Computed values

Formula & Space group & Functional & E_mix (ref. GaNbO₄ and AlNbO₄, both C2/m) [meV/atom] \\
\hline
monoclinic ordered Al₀.₅Ga₀.₅NbO₄ & Cm & DFT (PBEsol) & 4.620 \\